We ran DD-PBE0 on HSE06 geometries on a zinc-site vacancy complexed with lithium at the zinc position (V_{Zn}–Li_{Zn}) in zinc oxide (charge -2, spin 1/2, about C1 symmetry, nucleus: Zn with 4 O at 1.93 to 1.98 Å, 1.97 Å from the atom with the most spin) (remark: the isotropic part lacks core polarization) and found that its ⁶⁷Zn isotropic hyperfine interaction A_iso is -20.2 MHz and its ⁶⁷Zn anisotropic hyperfine constant b (A∥ = a + 2b) is 2.21 MHz.
When chromium at the gallium position (Cr_{Ga}) in IGZO (P2/m) (Ga and Zn ordered in rows, charge +2, spin 1/2, about Cs symmetry, nucleus: Zn with 4 O at 1.95 to 2.02 Å, 3.31 Å from the atom with the most spin, mean of 2 alike) is calculated with DD-PBE0 on HSE06 geometries (remark: the isotropic part lacks core polarization), the ⁶⁷Zn isotropic hyperfine interaction A_iso is 2.97 MHz and the ⁶⁷Zn anisotropic hyperfine constant b (A∥ = a + 2b) is 0.24 MHz.